MACE-MPA-0 (machine-learned potential) run on iridium hafnium vanadium oxide IrHf2VO8 (Cmm2) finished: bulk modulus B = 214 GPa
SevenNet-0 (machine-learned potential) run on yttrium aluminum nitride Y2AlN3 (P63mc) finished: bulk modulus B = 126 GPa